{"compound": "NaHgMnCl5", "space_group": "C2/c", "method": "r2SCAN+U+rVV10 shifted to the HSE06 gap", "refractive index along a* (λ = 589 nm)": 1.85, "refractive index nb at 589 nm": 1.87, "n (E ∥ c, λ = 589 nm)": 1.90}
{"compound": "TlAgTeO3", "space_group": "Iba2", "method": "r2SCAN+rVV10 shifted to the HSE06 gap", "refractive index for 589 nm light polarised parallel to the a-axis": 2.40, "refractive index nb at 589 nm": 2.44, "n (E ∥ c, λ = 589 nm)": 2.46}
{"compound": "C5H3N2S2", "space_group": "P21", "method": "r2SCAN+rVV10 shifted to the HSE06 gap", "refractive index for 589 nm light polarised parallel to the a-axis": 0.60, "n(589 nm, E ⊥ ab)": 2.33, "refractive index nb at 589 nm": 2.66}
{"compound": "Tl3YbS3", "space_group": "P2_1/m", "method": "r2SCAN+rVV10 shifted to the HSE06 gap", "real part of the refractive index at 589 nm with the electric field 13° off the b axis": 1.97, "index of refraction at 14° to the a-axis for a wavelength of 589 nm": 1.70, "n at 589 nm along the indicatrix axis 7° from the crystallographic c axis": 2.68}
{"compound": "Fr2MgH4", "space_group": "I4/mmm", "method": "r2SCAN shifted to the HSE06 gap", "refractive index perpendicular to the c axis at 589 nm": 1.96, "n (E ∥ c, λ = 589 nm)": 1.94}
{"compound": "Zn3Fe2Al4O12", "space_group": "C2/m", "method": "r2SCAN+U shifted to the HSE06 gap", "refractive index nb at 589 nm": 1.91, "n at 589 nm along the indicatrix axis 30° from the crystallographic c axis": 1.92, "index of refraction at 54° to the a-axis for a wavelength of 589 nm": 1.98}
{"compound": "C14H8N6Ni2", "space_group": "C2/c", "method": "r2SCAN+rVV10 shifted to the HSE06 gap", "n at 589 nm along the indicatrix axis 31° from the crystallographic c axis": 1.72, "refractive index nb at 589 nm": 1.96, "index of refraction at 29° to the a-axis for a wavelength of 589 nm": 2.14}
{"compound": "Sr4GeTeBr2", "space_group": "P2/m", "method": "r2SCAN+rVV10 shifted to the HSE06 gap", "n at 589 nm along the indicatrix axis 5° from the crystallographic c axis": 2.45, "refractive index nb at 589 nm": 2.39, "index of refraction at 589 nm approximately perpendicular to the bc-plane": 2.69}
{"compound": "AsP3", "space_group": "Pm", "method": "r2SCAN+rVV10 shifted to the HSE06 gap", "n at 589 nm along the indicatrix axis 21° from the crystallographic c axis": 3.39, "index of refraction at 35° to the a-axis for a wavelength of 589 nm": 3.85, "refractive index nb at 589 nm": 4.02}
{"compound": "Bi3GaSb2O11", "space_group": "Pc", "method": "r2SCAN shifted to the HSE06 gap with spin–orbit coupling", "n(589 nm) nearly ⊥ ab": 2.31, "index of refraction at 10° to the a-axis for a wavelength of 589 nm": 2.33, "refractive index nb at 589 nm": 2.33}
{"compound": "Sr5Cr3O12Cl", "space_group": "P6_3", "method": "r2SCAN+U shifted to the HSE06 gap", "refractive index perpendicular to the c axis at 589 nm": 1.99, "n (E ∥ c, λ = 589 nm)": 1.98}
{"compound": "KNaPaCl6", "space_group": "P-31c", "method": "r2SCAN+rVV10 shifted to the HSE06 gap", "refractive index perpendicular to the c axis at 589 nm": 1.63, "n (E ∥ c, λ = 589 nm)": 1.62}
{"compound": "BaNdNpO6", "space_group": "P-31c", "method": "r2SCAN shifted to the HSE06 gap", "refractive index perpendicular to the c axis at 589 nm": 2.08, "n (E ∥ c, λ = 589 nm)": 1.93}
{"compound": "Li2NiP2S6", "space_group": "P312", "method": "r2SCAN shifted to the HSE06 gap", "refractive index perpendicular to the c axis at 589 nm": 2.57, "n (E ∥ c, λ = 589 nm)": 2.22}
{"compound": "Ti2VO6", "space_group": "P42/mnm", "method": "r2SCAN+U shifted to the HSE06 gap", "refractive index perpendicular to the c axis at 589 nm": 2.55, "n (E ∥ c, λ = 589 nm)": 2.64}
{"compound": "C18H15Cl3PSb", "space_group": "P-1", "method": "r2SCAN+rVV10 shifted to the HSE06 gap", "index of refraction at 24° to the a-axis for a wavelength of 589 nm": 1.94, "n at 589 nm along the indicatrix axis 16° from the crystallographic c axis": 2.01, "real part of the refractive index at 589 nm with the electric field 32° off the b axis": 2.03}
{"compound": "SrV2(PO4)2·2H2O", "space_group": "C2/m", "method": "r2SCAN+U shifted to the HSE06 gap", "index of refraction at 20° to the a-axis for a wavelength of 589 nm": 1.72, "n at 589 nm along the indicatrix axis 44° from the crystallographic c axis": 1.74, "refractive index nb at 589 nm": 1.75}
{"compound": "CsNa2AuO2", "space_group": "Pnnm", "method": "r2SCAN shifted to the HSE06 gap", "refractive index for 589 nm light polarised parallel to the a-axis": 1.98, "refractive index nb at 589 nm": 2.03, "n (E ∥ c, λ = 589 nm)": 1.91}
{"compound": "PbCl6F2", "space_group": "P-1", "method": "r2SCAN+rVV10 shifted to the HSE06 gap", "index of refraction at 23° to the a-axis for a wavelength of 589 nm": 1.68, "n(589 nm) nearly ⊥ ab": 2.15, "real part of the refractive index at 589 nm with the electric field 46° off the b axis": 2.21}
{"compound": "CaYbI4", "space_group": "P2/m", "method": "r2SCAN shifted to the HSE06 gap with spin–orbit coupling", "n(589 nm, E ⊥ ab)": 1.92, "refractive index for 589 nm light polarised parallel to the a-axis": 2.06, "refractive index nb at 589 nm": 2.06}
{"compound": "SbP2O7", "space_group": "P2_1", "method": "r2SCAN shifted to the HSE06 gap", "n at 589 nm along the indicatrix axis 23° from the crystallographic c axis": 0.08, "refractive index nb at 589 nm": 0.06, "index of refraction at 42° to the a-axis for a wavelength of 589 nm": 1.41}
{"compound": "Cs3H2I3", "space_group": "P-1", "method": "r2SCAN+rVV10 shifted to the HSE06 gap", "index of refraction at 30° to the a-axis for a wavelength of 589 nm": 1.80, "n at 589 nm along the indicatrix axis 36° from the crystallographic c axis": 1.81, "real part of the refractive index at 589 nm with the electric field 49° off the b axis": 1.83}
{"compound": "C9H12Br2CuN4O3", "space_group": "P-1", "method": "r2SCAN+rVV10 shifted to the HSE06 gap", "real part of the refractive index at 589 nm with the electric field 45° off the b axis": 1.65, "index of refraction at 29° to the a-axis for a wavelength of 589 nm": 2.00, "n at 589 nm along the indicatrix axis 42° from the crystallographic c axis": 2.15}
{"compound": "ordered NaBa0.5Sr0.5Br3", "space_group": "R3", "method": "r2SCAN+rVV10 shifted to the HSE06 gap", "refractive index perpendicular to the c axis at 589 nm": 1.75, "n (E ∥ c, λ = 589 nm)": 1.73}